NaIn2I3 (Immm); PBEsol; formation energy: -0.82 eV/atom
Ca2ZrSnN4 (P2/m), under 6 GPa; vdW-DF-cx; volume: 12.7 Å³/atom
Ga2Sb2S3Te3 (R-3m); TM; calculated band gap: 0.00 eV
ordered In0.75Ga0.25As (P-4m2); PBEsol; lowest optical phonon at the zone centre (negative if imaginary): 45.02 cm⁻¹